Calculated properties

According to transition-state theory on rev-vdW-DF2//r2SCAN+rVV10, the reaction MoO2Cl2 → MoOCl2* + O* at a full inhibitor layer of hexanethiol (bound by HexSH → C6H13S* + ½ H2; 5.9 per nm²), less one molecule per cell, on bare Mo(110) (1.54 nm² cell, gas at 10 Pa) (remark: not checked against measurements; from a constrained structure, not a true saddle; the adsorbed precursor is ionized, so this holds only at about one per cell; the inhibitors move aside, over an unknown barrier; the reference layer relaxed to a lower form; the top may be a constrained point on the way into the layer; with estimated vibrations) has a log10(net TOF / s⁻¹) at 250 °C, without competing reactions of -0.9, a log10(net TOF / s⁻¹) at 400 °C, without competing reactions of -0.8 and a log10(net TOF / s⁻¹) at 550 °C, without competing reactions of -0.7.
According to r2SCAN+rVV10, the reaction O-H* + Hf(MeCp)2Me(OMe) → O-Hf(MeCp)2Me* + MeOH (Hf(MeCp)2Me(OMe) = methoxo(methyl)bis(methylcyclopentadienyl)hafnium) at a full inhibitor layer of ethanol (bound by EtOH + OH* → C2H5O* + H2O; 5.9 per nm²) on amorphous HfO2 surface with an OH density of 6.7 nm⁻² (cell footprint 1.19 nm²) (remark: a surface atom is drawn up, over an unknown barrier; an unconfirmed saddle; one patch of a glass that a learned potential made) has a qB(reacting H, TS) from Bader charge analysis of 0.61 e and a qB(reacting Hf, TS) from Bader charge analysis of 2.32 e.
According to r2SCAN+rVV10, tetrakis(dimethylamido)hafnium adsorbed on a full inhibitor layer of octylphosphonic acid (bound by OctPO3H2 + NH2* → PC8H18O3* + NH3; 4.3 per nm²) on a-Si3N4 with 4.3 NH2/nm² and 4.3 NH/nm² (cell footprint 1.16 nm²) (remark: one patch of a glass that a learned potential made; the slab has a lower form) has a d(Hf_mol···H_inh), shortest of 3.14 Å, a vertical distance of the precursor's Hf above the undisturbed layer's highest heavy atom of 2.3 Å and a sum of the Bader net atomic charges over the adsorbed molecule of 0.02 e.
At the transition-state theory on optB88-vdW//r2SCAN+rVV10 level, the reaction Hf(NMe2)4 → C8H23HfN4* + H* (by C-H scission, on the surface's metal atoms; Hf(NMe2)4 = tetrakis(dimethylamido)hafnium) at a full inhibitor layer of (dimethylamino)trimethylsilane (bound by SiMe3(NMe2) → SiC5H14N* + ½ H2; 1.9 per nm²), less one molecule per cell, on distorted cubic TaN(100), bare (1.54 nm² supercell, gas pressure 10 Pa) (remark: not checked against measurements; assumes that the H is carried off; its electronic state is in doubt; no path to this product was searched; the ideal slab's distortion is peculiar to this cell; with estimated vibrations) shows a log10(net TOF / s⁻¹) at 150 °C, without competing reactions of -5.7, a log10(net TOF / s⁻¹) at 250 °C, without competing reactions of -6.3 and a log10(net TOF / s⁻¹) at 350 °C, without competing reactions of -6.6.
According to optB88-vdW//r2SCAN+rVV10, the reaction [C4H10O3Si]H* + Hf(NMe2)4 → [C4H10O3Si]Hf(NMe2)3* + HNMe2 (Hf(NMe2)4 = tetrakis(dimethylamido)hafnium) at a full inhibitor layer of butyltrihydroxysilane (bound by Si(nBu)(OH)3 → SiC4H11O3* + ½ H2; 5.1 per nm²), less one molecule per cell, on clean Ru(0001) surface (cell footprint 1.57 nm²) (remark: not checked against measurements; the reference layer relaxed to a lower form) has a ΔETS (vs. separated reactants) of -0.05 eV and an ETS − EIS, with the adsorbed state as initial state (IS) of 0.79 eV.
According to HSE06-D3(BJ)//r2SCAN+rVV10, the reaction O-H* + MoF6 → O-MoF5* + HF on hydroxylated rutile SnO2(110), with 4.7 terminal OH and 4.7 bridging OH per nm² (1.29 nm² cell) (remark: not checked against measurements; other bonds change too; sensitive to the slab's thickness) has an adsorbed-product state energy with respect to the isolated reactants of -1.24 eV, a reaction energy between isolated reactants and isolated products of -0.57 eV and a desorption energy of the gaseous by-product of 0.67 eV.
At the r2SCAN+rVV10 level, the reaction O-[C3H9Si]* + HfCl4 → O-HfCl3* + [C3H9Si]Cl at a full inhibitor layer of (dimethylamino)trimethylsilane (bound by SiMe3(NMe2) + H* → SiC3H9* + C2H7N; 2.5 per nm²), less one molecule per cell, on α-cristobalite SiO2(101) with 4.9 single silanols per nm² (1.63 nm² cell) shows a qB(reacting O, TS) from Bader charge analysis of -1.56 e, a qB(reacting Si, TS) from Bader charge analysis of 2.82 e, a qB(reacting Hf, TS) from Bader charge analysis of 2.56 e and a qB(reacting Cl, TS) from Bader charge analysis of -0.64 e.
At the transition-state theory on optB88-vdW//r2SCAN+rVV10 level, tetrakis(dimethylamido)hafnium adsorbed on a full inhibitor layer of (dimethylamino)trimethylsilane (bound by SiMe3(NMe2) → SiC5H14N* + ½ H2; 2.0 per nm²) on clean Rh(111) surface (0.99 nm² supercell, gas pressure 10 Pa) (remark: not checked against measurements; its electronic state is in doubt; r2SCAN+rVV10's magnetism here may be an artefact; with estimated vibrations) shows a lg θeq for molecular adsorption at 250 °C, with no reactions considered of -3.9.
According to transition-state theory on optB88-vdW//r2SCAN+rVV10, dicarbonyl(cyclopentadienyl)cobalt adsorbed on a full inhibitor layer of acetic acid (bound by AcOH → C2H3O2* + ½ H2; 6.7 per nm²) on bare Cu(111) (1.48 nm² cell, gas at 10 Pa) (remark: not checked against measurements; with estimated vibrations) has a lg θeq for molecular adsorption at 250 °C, with no reactions considered of -8.6.
At the optB88-vdW//r2SCAN+rVV10 level, H2 adsorbed on AlN(0001), with NH2 on three in four of the top Al atoms and NH3 on the rest, carrying the product of N-H* + MoCp2H2 → N-MoH2(C5H5)* + CpH (cell footprint 1.00 nm²) (remark: not checked against measurements; the polar slab has an unscreened field; the precursor's own reaction is doubtful) shows a molecular adsorption energy (negative if bound) of -0.11 eV.
At the transition-state theory on r2SCAN+rVV10 level, the reaction [C4H9S]* + MoCl5 → Cl* + [C4H9S]MoCl4 at a full inhibitor layer of butanethiol (bound by BuSH → C4H9S* + ½ H2; 6.1 per nm²), less one molecule per cell, on bare W(110) (1.48 nm² cell, gas at 10 Pa) (remark: not checked against measurements; from a constrained structure, not a true saddle; the adsorbed precursor is ionized, so this holds only at about one per cell; the reference layer relaxed to a lower form; the top may be a constrained point on the way into the layer; with estimated vibrations) shows a log10 of the pre-exponential factor for the reaction from the adsorbed state in s⁻¹ at 400 °C of 12.2 and a lg(k/s⁻¹) for the reaction starting from the adsorbed state, 400 °C of 4.4.
At the optB88-vdW//r2SCAN+rVV10 level, the reaction [C6H6N]* + Ru(EtCp)2 → EtCp* + [C6H6N]Ru(EtCp) (Ru(EtCp)2 = bis(ethylcyclopentadienyl)ruthenium) at a full inhibitor layer of aniline (bound by aniline → C6H6N* + ½ H2; 4.3 per nm²), less one molecule per cell, on bare NiAl(110) (0.92 nm² cell) (remark: not checked against measurements) shows a reaction energy between isolated reactants and isolated products of 2.60 eV.